Computed values

Calculations on a P vacancy near the interface of HfO2 on In-terminated InP(001) (8.0 Å into the InP from interface 1, the upper cation-terminated (001) face of InP against HfO2, at a site bonded to 4 In) with hybrid DFT (HSE06) (remark: one site in one model; a metastable level; not converged with the cell's size; this method missed its lab check; includes rebonding) yield a vertical level above valence band of InP (charge +1 to 0) of 1.66 eV, a relaxation energy after the vertical transition (charge +1 to 0) of 0.49 eV, a vertical level above valence band of InP (charge 0 to +1) of 0.72 eV, a relaxation energy after the vertical transition (charge 0 to +1) of 0.46 eV and a mass-weighted displacement ΔQ between the charge states (+1/0) of 9.8 amu^½ Å.